When MnGeS<sub>4</sub> (C2/m) is calculated with HSE06, the largest spin moment on one atom is 3.380 μB.